DFT results

Calculations on a surface Ge atom (bonded to H and 3 Ge; 1.6 Å below the adsorbate-free surface's top heavy atom) beside reacted SiH2Cl2 (split into Cl2H2OSi (with OH from the slab, with no bond to the surface) and H (on Ge)) on Ge(100)-(2×1), with one OH and one H on each dimer, and every OH on the same side of the row (coverage 0.78 per nm²) with r²SCAN on r²SCAN+rVV10 geometries (remark: other products may be lower) yield a net Bader charge of the germanium atom in the ground state of 0.31 e and an atoms-in-molecules (AIM) charge on Ge with the core vacancy present and its charge counted of 0.00 e.